1. clean NiSi(010) slab (Miller indices referred to the Pnma cell with b shortest), surface Ni atom (bonded to 5 Si, and to Cr of the adsorbate; 0.1 Å above the adsorbate-free surface's top heavy atom) beside reacted Cr(CO)6 (split into C5CrO5 (on Ni and Si) and CO (on Ni)), coverage 0.89 × 10¹⁴ cm⁻²: r2SCAN on r2SCAN+rVV10 geometries (remark: the thin slab distorts; the surface is metastable, as it has a lower form; other products may be lower) Ni Bader charge (ground state) -0.25 e, Q_Bader of Ni (final state, incl. core-hole charge) 0.08 e
2. bare NiAl(110), surface Ni atom (bonded to 6 Al and 4 Ni, and to Br of the adsorbate; 0.2 Å below the adsorbate-free surface's top heavy atom; one of 2 alike) beside reacted SiBr4 (split into Br3Si (on Al and Ni) and Br (on Al and Ni)), coverage 1.08 per nm²: r2SCAN on r2SCAN+rVV10 geometries (remark: other products may be lower) Ni Bader charge (ground state) -1.43 e, Q_Bader of Ni (final state, incl. core-hole charge) -0.65 e